Simulation summary

At the RPBE on rescaled r²SCAN geometries level, a freestanding 1 nm (112̄0) film of Al₃Ni₂ (#164) (5 atomic layers thick, [0001] transport direction, T = 300 K) (remark: not checked against measurements) shows a G_ball/W of 7.05 G₀/nm, a ballistic conductance per unit cross-sectional area of 0.537 ×10¹⁵ S/m², a ballistic conductance per unit area relative to bulk of 1.20 and a (σ/τ)/(σ/τ)_bulk at equal constant τ of 0.939.
At the r2SCAN level, crystalline InGaZnO₄ (R3m) containing 7.7×10²⁰ cm⁻³ of substitutional Ce on 6.25% of the Ga positions (layered Ga/Zn ordering, periodically repeated neutral impurities, r2SCAN lattice of the pure host crystal, spin-orbit coupling not included) (remark: not checked against measurements; its carriers are neither clearly free nor bound) shows a calculated change in the gap between the host-like VBM and CBM on doping of 0.066 eV.
At the RPBE//rev-vdW-DF2 level, the dissociation of adsorbed RuCl₄ into adsorbed RuCl₃ and Cl on B-precovered Ru(0001) (23.6 B atoms per nm²) (periodic surface cell of 1.02 square nanometres) (remark: the surface itself rearranges; a bond is so stretched that an adsorbate may be little more than its pieces; an adsorbed state may be short-lived; the layer has a lower arrangement that the search missed; the barrier may be far too high, as the path may not begin at the reactant's lowest pose; the layer rearranges into a higher form than its reference, and a lower one may exist; the search may have missed a lower arrangement of the layer) shows an E_TS − E_IS, with the adsorbed reactant as initial state of 0.32 eV.
According to ωB97M-V//r²SCAN+rVV10, the reaction H2S → SH* + H* (dissociative adsorption) on bare GaN(10-10) (0.99 nm² cell) (remark: not checked against measurements) has a product energy referenced to the separated reactants of -2.88 eV.
According to r²SCAN+rVV10, the band of the bend of CH bonded to two C and Ru (the 5th highest in wavenumber of 7 such; one mode per cell) at the reacting site after the step Ru(chd)(CO)3 → Ru(chd)(CO)2* + CO (chd = 1,3-cyclohexadiene) on β-Si3N4(0001) with 6.0 NH2 and 6.0 NH per nm² (1.5 nm² cell) (remark: not checked against measurements; the product may have lower forms) has an IR intensity per cell from the dynamic dipole normal to the surface of 0.4 km/mol.
According to r2SCAN, N on O's site near the interface of amorphous Al2O3 on bixbyite In2O3(001) (2.5 Å into the bixbyite In2O3 from interface 1) (remark: one site in one model; shallow levels aren't counted; includes a wider rearrangement of the stack; a more oxidized form may be more stable) has a q_stable (E_F = E_VBM of bixbyite In₂O₃) of 5 e.
According to PBEsol ΔSCF on HSE06 geometries, an O atom (bonded to 1 Al at 1.80 Å, 1 Ga at 2.00 Å and 1 In at 2.14 Å; 5.0 Å from the defect's centre; 0.1 Å into the amorphous Al2O3 from the interface) at an O vacancy (charge 0; at the interface) in a stack of Al₂O₃ on In₀.₅Ga₀.₅As(001) with cation termination (remark: atoms' shifts narrowly missed their lab check; one small model of the interface; the alloy is an ordered stand-in; includes a wider rearrangement of the stack; its carriers may lie in a trap of the stack's own; atoms move off their sites) has an O 1s CLS vs. mean BE inside defect-free a-Al₂O₃ of -0.71 eV, an initial-state contribution to the O 1s core-level shift relative to the mean line position inside defect-free amorphous Al₂O₃ of 0.73 eV and an O 1s final-state shift, referenced to the mean peak position in the interior of the pristine amorphous Al₂O₃ of -1.44 eV.
According to r2SCAN, As-site C at the Ga core of the vacancy-type Frank partial dislocation in AsGa (#216) (partial with b = 1/3⟨111⟩ bounding a (111) stacking fault, ξ ∥ ⟨110⟩, lowest-energy core of those found, 1 defect per 16.0 Å of line length) (remark: this method missed its lab check in Si; includes the potential of a charged line, which depends on the cell) has a binding energy to the dislocation in charge state -1 (positive = attractive) of 0.38 eV.
At the TASK on r²SCAN geometries level, BAs (F-43m) with Be on 6.25% of the B sites (2.3×10²¹ cm⁻³) (periodic array of neutral dopants, at the undoped r2SCAN lattice, no spin-orbit coupling) (remark: not checked against measurements) shows a p/N_A of 1.
According to r²SCAN with a full core hole, an O atom (neighbours Ga at 1.81 Å (which has 4 O), Ga at 1.89 Å (5 O), Ga at 2.19 Å (5 O)) in amorphous Ga2O3 (defect-free, quenched sample 6, 1 eV broadening, energy scale calibrated to ZnO's measured peak) (remark: such values missed their lab check; a learned potential made the glass) has an E_onset (O K-edge, σ = 0.25 Mb) of 531.92 eV, an O K-edge XAS centroid (528–548 eV) of 538.91 eV, an oxygen K-edge absorption peak energy (1st of 3 peaks) of 533.8 eV, an O K-edge NEXAFS peak energy (2nd peak out of 3) of 538.9 eV and an O K-edge absorption peak energy (3rd of 3 peaks) of 541.3 eV.
According to DD-PBE0 on HSE06 geometries, Ni on Al's site in alpha-Al2O3 (R-3c) (charge -2, spin 1/2, about C1 symmetry, nucleus: Ni with 4 O at 1.97 to 2.24 Å, part of the defect and with the most spin) (remark: transition-metal guests' couplings missed their lab check; the orbital term is left out, and may be large) has a b(⁶¹Ni) (A∥ = a_iso + 2b) of -88.3 MHz.
At the rev-vdW-DF2 level, CF₄ on an otherwise clean Cu(100) surface (adsorbed as the whole molecule, 0.99 per square nanometre) (remark: the same calculation in r2SCAN+rVV10 missed its lab check) shows an E_ads (negative for stable adsorption) of -0.13 eV.